amorphous gallium zinc oxide with an atomic Ga:Zn ratio of 5:1, O atom (bonded to 2 Ga and 1 Zn; 2.71 Å from the defect) at interstitial H (charge -1; as H on metal; nearest metals Ga at 1.6 Å, Ga at 2.1 Å, Ga at 3.0 Å, Ga at 3.1 Å and Zn at 3.3 Å) | r²SCAN (remark: not checked against measurements; a learned potential made the glass; usually not the lowest form at this charge; includes a lasting rearrangement of the glass; without the cell's charged background, about 0.2 eV higher per unit of positive charge; with the core hole its sign may differ) | initial-state O 1s binding energy relative to the average for oxygen in the defect-free film: 0.29 eV | initial-state O 1s core-level shift (CLS) from the same atom's binding energy in the pristine structure: 0.16 eV
amorphous In-Ga-Zn-O (In:Ga:Zn = 2:2:1), O atom (of a hydroxyl; neighbours In at 2.16 Å (which has 5 O), In at 2.24 Å (6 O), In at 2.30 Å (6 O); H at 1.020 Å; 1.02 Å from the defect) at interstitial H (charge +1; as a hydroxyl; nearest metals In at 2.3 Å, In at 2.6 Å, In at 2.7 Å, In at 2.7 Å and Ga at 3.0 Å) | r²SCAN (remark: not checked against measurements; a learned potential made the glass; includes a lasting rearrangement of the glass; without the cell's charged background, about 0.2 eV higher per unit of positive charge; with the core hole its sign may differ) | initial-state O 1s binding energy relative to the average for oxygen in the defect-free film: 0.96 eV | initial-state O 1s core-level shift (CLS) from the same atom's binding energy in the pristine structure: 1.24 eV
InGaZnO$_4$ in the amorphous state, O atom (bonded to 1 In, 2 Ga and 1 Zn; 2.75 Å from the defect) at interstitial H (charge -1; as H on metal; nearest metals Ga at 1.7 Å, Zn at 1.7 Å, Ga at 3.0 Å, In at 3.3 Å and Ga at 3.4 Å) | r²SCAN (remark: not checked against measurements; a learned potential made the glass; the structure isn't a minimum in HSE06; usually not the lowest form at this charge; without the cell's charged background, about 0.2 eV higher per unit of positive charge; with the core hole its sign may differ) | initial-state O 1s binding energy relative to the average for oxygen in the defect-free film: -0.02 eV | initial-state O 1s core-level shift (CLS) from the same atom's binding energy in the pristine structure: -0.21 eV
amorphous In-Ga-Zn-O (In:Ga:Zn = 1:1:4), O atom (bonded to 1 In, 1 Ga and 2 Zn; 3.48 Å from the defect) at interstitial H (charge -1; as a hydroxyl; nearest metals Zn at 2.5 Å, Zn at 2.5 Å, Zn at 2.5 Å, Zn at 2.6 Å and Zn at 3.1 Å) | r²SCAN (remark: not checked against measurements; a learned potential made the glass; metals trap two of the electrons, and in HSE06 such forms are almost never as stable as charge +1; without the cell's charged background, about 0.2 eV higher per unit of positive charge; with the core hole its sign may differ) | initial-state O 1s binding energy relative to the average for oxygen in the defect-free film: 0.21 eV | initial-state O 1s core-level shift (CLS) from the same atom's binding energy in the pristine structure: -0.53 eV
amorphous In-Ga-Zn-O (In:Ga:Zn = 4:1:1), O atom (bonded to 1 In and 2 Zn; 3.40 Å from the defect) at an O vacancy (charge 0; the missing O was bonded to 2 In, 1 Ga and 1 Zn; nearest metals Ga at 1.3 Å, In at 2.0 Å, In at 2.4 Å, Zn at 2.5 Å and In at 3.5 Å) | r²SCAN (remark: not checked against measurements; a learned potential made the glass; with the core hole its sign may differ) | initial-state O 1s binding energy relative to the average for oxygen in the defect-free film: 0.07 eV | initial-state O 1s core-level shift (CLS) from the same atom's binding energy in the pristine structure: -0.11 eV
amorphous In-Ga-Zn-O (In:Ga:Zn = 4:2:3), O atom (bonded to 1 In and 3 Zn; 3.56 Å from the defect) at interstitial H (charge -1; as a hydroxyl; nearest metals Zn at 2.3 Å, Ga at 2.3 Å, Zn at 2.6 Å, Zn at 2.7 Å and In at 2.7 Å) | r²SCAN (remark: not checked against measurements; a learned potential made the glass; metals trap two of the electrons, and in HSE06 such forms are almost never as stable as charge +1; without the cell's charged background, about 0.2 eV higher per unit of positive charge; with the core hole its sign may differ) | initial-state O 1s binding energy relative to the average for oxygen in the defect-free film: -0.34 eV | initial-state O 1s core-level shift (CLS) from the same atom's binding energy in the pristine structure: -0.18 eV
amorphous In-Ga-Zn-O (In:Ga:Zn = 10:1:1), O atom (bonded to 4 In; 3.03 Å from the defect) at an O vacancy holding one H (charge +1; as H on metal; the missing O was bonded to 3 In; nearest metals In at 1.8 Å, In at 2.2 Å, In at 2.3 Å, In at 3.2 Å and In at 3.6 Å) | r²SCAN (remark: not checked against measurements; a learned potential made the glass; without the cell's charged background, about 0.2 eV higher per unit of positive charge; with the core hole its sign may differ) | initial-state O 1s binding energy relative to the average for oxygen in the defect-free film: 0.21 eV | initial-state O 1s core-level shift (CLS) from the same atom's binding energy in the pristine structure: 0.15 eV
amorphous In-Ga-Zn oxide (In:Ga:Zn = 3:1:2), O atom (bonded to 2 In and 1 Zn; 3.47 Å from the defect) at an O vacancy holding one H (charge +1; as H on metal; the missing O was bonded to 1 In and 3 Zn; nearest metals Zn at 2.0 Å, In at 2.1 Å, Zn at 2.4 Å, Zn at 2.5 Å and Zn at 3.4 Å) | r²SCAN (remark: not checked against measurements; a learned potential made the glass; without the cell's charged background, about 0.2 eV higher per unit of positive charge; with the core hole its sign may differ) | initial-state O 1s binding energy relative to the average for oxygen in the defect-free film: 0.14 eV | initial-state O 1s core-level shift (CLS) from the same atom's binding energy in the pristine structure: 0.02 eV
amorphous In-Ga-Zn-O (In:Ga:Zn = 1:1:2), O atom (bonded to 1 Ga and 2 Zn; 2.82 Å from the defect) at interstitial H (charge -1; as a hydroxyl; nearest metals Zn at 2.4 Å, Zn at 2.5 Å, In at 2.7 Å, Zn at 2.8 Å and Zn at 3.3 Å) | r²SCAN (remark: not checked against measurements; a learned potential made the glass; metals trap two of the electrons, and in HSE06 such forms are almost never as stable as charge +1; includes a lasting rearrangement of the glass; without the cell's charged background, about 0.2 eV higher per unit of positive charge; with the core hole its sign may differ) | initial-state O 1s binding energy relative to the average for oxygen in the defect-free film: -0.01 eV | initial-state O 1s core-level shift (CLS) from the same atom's binding energy in the pristine structure: 0.35 eV
amorphous In2O3, O atom (bonded to 4 In; 3.50 Å from the defect) at interstitial H (charge -1; as H on metal; nearest metals In at 1.8 Å, In at 2.0 Å, In at 2.5 Å, In at 3.3 Å and In at 3.7 Å) | r²SCAN (remark: not checked against measurements; a learned potential made the glass; usually not the lowest form at this charge; without the cell's charged background, about 0.2 eV higher per unit of positive charge; with the core hole its sign may differ) | initial-state O 1s binding energy relative to the average for oxygen in the defect-free film: 0.54 eV | initial-state O 1s core-level shift (CLS) from the same atom's binding energy in the pristine structure: 0.07 eV
amorphous In-Ga-Zn-O (In:Ga:Zn = 2:1:1), O atom (bonded to 2 In and 1 Ga; 3.74 Å from the defect) at interstitial H (charge -1; as H on metal; nearest metals Ga at 1.8 Å, In at 2.0 Å, Zn at 2.5 Å, In at 3.1 Å and Ga at 3.2 Å) | r²SCAN (remark: not checked against measurements; a learned potential made the glass; usually not the lowest form at this charge; without the cell's charged background, about 0.2 eV higher per unit of positive charge; with the core hole its sign may differ) | initial-state O 1s binding energy relative to the average for oxygen in the defect-free film: 0.01 eV | initial-state O 1s core-level shift (CLS) from the same atom's binding energy in the pristine structure: 0.25 eV
amorphous In-Ga-Zn-O (In:Ga:Zn = 1:2:1), O atom (bonded to 3 Ga; 3.35 Å from the defect) at interstitial H (charge +1; as a hydroxyl; nearest metals In at 2.5 Å, Ga at 2.5 Å, In at 2.6 Å, Ga at 3.0 Å and Ga at 3.0 Å) | r²SCAN (remark: not checked against measurements; a learned potential made the glass; includes a lasting rearrangement of the glass; without the cell's charged background, about 0.2 eV higher per unit of positive charge; with the core hole its sign may differ) | initial-state O 1s binding energy relative to the average for oxygen in the defect-free film: 0.68 eV | initial-state O 1s core-level shift (CLS) from the same atom's binding energy in the pristine structure: 0.35 eV
amorphous In-Ga-Zn oxide (In:Ga:Zn = 5:1:3), O atom (bonded to 1 In and 3 Zn; 3.10 Å from the defect) at an O vacancy holding two H (charge +2; as one H on metal and a hydroxyl; the missing O was bonded to 3 In and 1 Ga; nearest metals Ga at 1.8 Å, In at 2.3 Å, In at 2.3 Å, In at 2.3 Å and In at 3.5 Å) | r²SCAN (remark: not checked against measurements; a learned potential made the glass; without the cell's charged background, about 0.2 eV higher per unit of positive charge; with the core hole its sign may differ) | initial-state O 1s binding energy relative to the average for oxygen in the defect-free film: 0.57 eV | initial-state O 1s core-level shift (CLS) from the same atom's binding energy in the pristine structure: 0.07 eV
amorphous In-Ga oxide (In:Ga = 3:1), O atom (bonded to 3 In and 1 Ga; to 3 In without the defect; 3.38 Å from the defect) at an O vacancy (charge +2; the missing O was bonded to 3 In and 1 Ga; nearest metals Ga at 1.9 Å, In at 2.3 Å, In at 2.5 Å, In at 2.5 Å and In at 3.4 Å) | r²SCAN (remark: not checked against measurements; a learned potential made the glass; includes a lasting rearrangement of the glass; without the cell's charged background, about 0.2 eV higher per unit of positive charge; with the core hole its sign may differ) | initial-state O 1s binding energy relative to the average for oxygen in the defect-free film: 0.46 eV | initial-state O 1s core-level shift (CLS) from the same atom's binding energy in the pristine structure: 0.60 eV
amorphous In-Ga-Zn-O (In:Ga:Zn = 1:3:6), O atom (bonded to 1 Ga and 3 Zn; 2.90 Å from the defect) at interstitial H (charge +1; as a hydroxyl; nearest metals Zn at 2.5 Å, Zn at 2.5 Å, Zn at 2.5 Å, In at 2.6 Å and Zn at 3.1 Å) | r²SCAN (remark: not checked against measurements; a learned potential made the glass; without the cell's charged background, about 0.2 eV higher per unit of positive charge; with the core hole its sign may differ) | initial-state O 1s binding energy relative to the average for oxygen in the defect-free film: 0.43 eV | initial-state O 1s core-level shift (CLS) from the same atom's binding energy in the pristine structure: 0.18 eV
amorphous indium zinc oxide with an atomic In:Zn ratio of 1:3, O atom (bonded to 4 Zn; 3.33 Å from the defect) at an O vacancy (charge 0; the missing O was bonded to 1 In and 3 Zn; nearest metals Zn at 1.4 Å, Zn at 1.8 Å, In at 2.0 Å, Zn at 2.5 Å and Zn at 3.1 Å) | r²SCAN (remark: not checked against measurements; a learned potential made the glass; the structure isn't a minimum in HSE06; with the core hole its sign may differ) | initial-state O 1s binding energy relative to the average for oxygen in the defect-free film: -0.06 eV | initial-state O 1s core-level shift (CLS) from the same atom's binding energy in the pristine structure: -0.20 eV